Computed values

Compound, System, Method, Remark, Adsorption energy E_ads of the reactant (negative = exothermic) [eV], Overall reaction energy ΔE (isolated reactants → isolated products) [eV], "Reaction energy ΔE at the best site sampled, with reactants and products at infinite separation [eV]", ΔE_rxn from separated reactants to products still adsorbed on the surface [eV], Desorption energy of the gas-phase product [eV]
OH-terminated α-cristobalite SiO2(101) with 4.9 OH nm⁻² as single silanols, "reaction O-Ge(OEt)3* + H2O → O-Ge(OH)(OEt)2* + EtOH (co-reactant's ligand exchange; following O-H* + Ge(OEt)4 → O-Ge(OEt)3* + EtOH; the grafted Ge is bonded to one O of the surface), lateral cell size 1.63 nm²", r²SCAN+rVV10, not checked against measurements, -0.77, 0.36, 0.14, -0.54, 0.90